Computed values

According to DFT (LDA), Cd at the Bi position (CdBi) in BiAg3 (Pm-3m, No. 221) (1 in 8) (remark: doubtful) has a DOS within ~0.4 eV of E_F of 0.254 states/eV per atom.

According to AM05, the neutral Na vacancy (VNa) in CoFeNa2F6 (C2/m, No. 12) (30-atom cell, from the pure elements) (remark: doubtful: it includes the strain energy of another functional's geometry) has an energy of formation of 2.09 eV.

According to LAK, GaAlCdSe4 (I-4, No. 82) has an atomic volume of 27.2 Å³/atom.

According to DFT-PBEsol, MoTaN2(11-20) (P3m1, No. 156) (7.7 Å film) has a DOS within ~0.2 eV of E_F of 0.459 states/eV per atom.

At the DFT-PBEsol level, SnZnCu2Se3S (P1, No. 1) shows an average distance from Se to its 4 nearest neighbors of 2.458 Å.

At the AM05 level, a neutral In vacancy (site 1 of 2) in Mg3In2SiO8 (P1) (28-atom cell, from the pure elements) (remark: doubtful: it includes the strain energy of another functional's geometry) shows an energy of formation of 9.12 eV.

According to DFT (r2SCAN), Se at the P position (SeP) in In2TeP (R-3m, No. 166) (1 in 7) has a DOS within ~0.4 eV of E_F of 0.226 states/eV per atom.

According to SevenNet-0 (machine-learned potential), F substituting for O in RhO2 (P42/mnm) (1 in 16) has a substitutional energy of -1.01 eV.

At the AM05 level, Sn at the Bi position (SnBi) in RuBiO3 (R3c, No. 161) (1 in 6) (remark: doubtful) shows a DOS within ~0.4 eV of E_F of 0.578 states/eV per atom.

According to PET-OMAD-S (machine-learned potential), AgCu3Cl4 (P-43m, No. 215) has an E_form of -0.40 eV atom⁻¹.

According to DFT-PBEsol, ordered Zr0.25Ti0.75Si2 (Cm, No. 8) has an a-axis lattice constant of 7.122 Å, a b lattice parameter of 7.174 Å and a lattice parameter c of 7.073 Å.

According to r2SCAN+D3(BJ), Zn2CuAs2O8 (P-1, No. 2) has a maximum local spin moment of 0.688 μ_B.

At the PBE+D3(BJ) level, an isolated sheet of GeSSe (P3m1, No. 156) (1 layer) shows a cleavage energy E_cl of 0.37 J/m².

According to DFT (r2SCAN), ordered AlP0.5As0.5(11-20) (R3m, No. 160) (7.9 Å film) has a calculated E_g of 1.55 eV.

At the AM05 level, Sb at the As position (SbAs) (site 2 of 3) in AlGa4P2As3 (Cm, No. 8) (1 in 9) (remark: doubtful: it includes the strain energy of another functional's geometry) shows a substitutional energy of 0.70 eV.

According to HSE06@PBE, ordered Ge0.5Si0.5O2(001) (P2_1, No. 4) (21.1 Å film) has a calculated E_g of 4.58 eV.

According to DFT (LDA), Pt4GeSi3 (Pm) has a DOS within ~0.4 eV of E_F of 0.246 states/eV per atom.

At the DFT (LDA) level, an isolated sheet of GaTlSeTe (R3m, No. 160) (3 layers) (remark: doubtful) shows an E_vac − E_F of 4.74 eV.

According to DFT (LDA), In2NiCo(110) (P4/mmm, No. 123) (6.5 Å film) has a specific surface energy of 1.31 J/m².

According to r2SCAN+rVV10, Al9Nb2Ti(100) (C2/m, No. 12) (20.4 Å film) has an E_vac − E_F of 4.38 eV.

According to PBE+D3, Tl at the Hg position (TlHg) in alpha-mercury sulfide (1 in 12) has a calculated largest gap near E_F of 0.345 eV and a calculated ε(lowest unoccupied) − ε(highest occupied) of 0.000 eV. Experimentally, undoped HgS (α, P3121) has a band gap of 2.03 eV (direct).

At the Stillinger-Weber (force field) level, ZnHgCdTe3 (Cm, No. 8) (remark: without LO-TO splitting) shows an ω_max(Γ) of 259 cm⁻¹.

At the rVV10 level, the (110) surface of rock-salt HfN (Fm-3m) (11.3 Å film) shows a calculated E_g of 0.00 eV. As measured, bulk HfN (Fm-3m) has a band gap of 0 eV (a metal, no gap).

At the PBE0@PBE level, a slab cut parallel to the (11-20) plane of PbSrCl4 (about 8 Å thick ({110} on the underlying cubic axes), with Ca for the outermost Pb) shows a calculated lowest direct bandgap of 6.050 eV.